[DFT-PBEsol] Na₂H₄AlO₄Cl (P4/nmm, #129), neutral native Cl interstitial, 48-atom cell, from the pure elements: formation energy E_f = 1.90 eV
[DFT-r2SCAN] La₂Pd₃IrSn₄ (C222, #21), Pd-site Zn (4-fold site), 1 in 9: substitution energy = 0.94 eV
[DFT (LDA)] Co₂Hf₃Ge₄ (010) surface (C2/m, #12), 6.0 Å film: magnetic moment per atom = 0.11 μB/atom
[PET-OMat-S (machine-learned potential)] La₆IrCo (R3̄, #148): isotropic shear modulus μ (Hill approximation) = 11.79 GPa, Hill Young's modulus EH = 31.77 GPa, c11 = 48.98 GPa, c12 = 26.16 GPa, c13 = 26.30 GPa, c33 = 57.49 GPa
[PET-MAD-S 1.6 (machine-learned potential)] Hf₄Zr₄Mo₃WIr₄ (P4̄3m, #215): isotropic shear modulus μ (Hill approximation) = 68.93 GPa, Hill Young's modulus EH = 180.6 GPa, maximum zone-centre phonon frequency ω_max of the modelled cell = 221.4 1/cm, mixing energy relative to HfZrMoIr and HfZrWIr in the F4̄3m structure = 0.599 meV per atom, Hill-averaged Poisson ratio = 0.310, isotropic aggregate VP = 4.302 km s⁻¹
[PBEsol+DMFT] tetragonal rutile VO₂: highest long-lived on-site d-electron moment in the paramagnetic (PM) phase = 0.651 Bohr magnetons, largest instantaneous d-electron local moment = 1.574 Bohr magnetons
[AM05] rhombohedral CdSnO₃, neutral Cd on the Sn site, 40-atom cell: computed largest energy gap near the Fermi level = 0.821 eV, computed ε(lowest unoccupied) − ε(highest occupied) = 0.291 eV [measured: undoped CdSnO3 (ilmenite, R-3): band gap = 3.07 eV]
[DFT-PBEsol] Ba2MgAu (P4/mmm), (110) surface, 11.4 Å film: mean density of states in a window of roughly ±0.2 eV centred on EF = 0.985 states/eV per atom
[DFT-r2SCAN] Ga₃Al₂P₄Sb (C2, #5): volume per atom = 21.9 Å^3/atom
[DFT-PBEsol] Mn₃N (112̄0) surface (P6̄m2, #187), 6.4 Å film (remark: doubtful): mean density of states in a window of roughly ±0.2 eV centred on EF = 0.863 states/eV per atom, spin polarisation near the Fermi level = 17.65 %, largest single-site spin moment (m_max) = 2.615 Bohr magnetons
[DD-r2SCANH] Na₂Ga₂GeSe₆ (Fdd2, #43), Ge-site In, 1 in 4 (remark: doubtful): net spin magnetisation per cell = 1 Bohr magnetons
[PBEsol+DMFT] Co6Ni3Cu (Amm2): highest long-lived on-site d-electron moment in the paramagnetic (PM) phase = 1.073 Bohr magnetons, largest instantaneous d-electron local moment = 1.684 Bohr magnetons, quasi-particle mass in units of the bare band mass = 2.575
[PET-OMat-S+D3(BJ) (machine-learned potential)] LaH₂Cl (R3̄m, #166) (remark: without LO-TO splitting): highest optical phonon frequency at Γ = 1124 1/cm
[r2SCAN+D3(BJ)-ATM] Cs2TeI4 (I4/mmm), (101) surface, 12.9 Å film: VBM depth below vacuum = 5.16 eV
[DFT-r2SCAN] TlNi₃O₆ (010) surface (C2/m, #12), 12.7 Å film: avg. NN distance rNN = 1.933 angstrom, separation of the film's two opposite outermost atomic planes = 11.12 angstrom, minimum interatomic distance = 1.775 angstrom
[DFT-HSE06] SnGe₄S₄Te (112̄0) surface (R3m, #160), 3.9 Å film: electron affinity (EA) = 3.64 eV
[DFT (LDA)] NbOBr₂ (C2, #5), free-standing 2D crystal, 1 layer: computed minimum vertical band gap = 0.992 eV
[r2SCAN+D3(BJ)-ATM] Si₇C₃ (Cm, #8): mean density of states in a window of roughly ±0.4 eV centred on EF = 0.113 states/eV per atom
[B3PW91] Cu2HgSnTe4 (I-42m), Mn substituting for Hg, 1 in 4: net spin magnetisation per cell = 3 Bohr magnetons, largest single-site spin moment (m_max) = 4.320 Bohr magnetons
[DFT-r2SCAN] K2CuNbS4 (Fddd), (100) surface, 5.5 Å film: electron affinity (EA) = 3.46 eV
[EV93] Pb₅CdS₆ (010) surface (C2/m, #12), 12.3 Å film: VBM depth below vacuum = 4.15 eV
[PET-OMat-S (machine-learned potential)] TiFe₂Co₅ (I4/mmm, #139): lowest zone-centre optic mode frequency (negative when imaginary) = 165.1 1/cm
[TASK] LaFI₂ (P6₃/mmc, #194), free-standing 2D crystal, 4 layers: electron affinity (EA) = 3.19 eV
[DFT-PBEsol] TaWC₂, (112̄0) surface slab, about 7 Å thick, with Nb for the outermost Ta: avg. NN distance rNN = 2.111 angstrom, geometric thickness (center to center of the outermost atoms) = 5.914 angstrom, nearest-neighbor distance between a substituted site and the rest of the film = 2.048 angstrom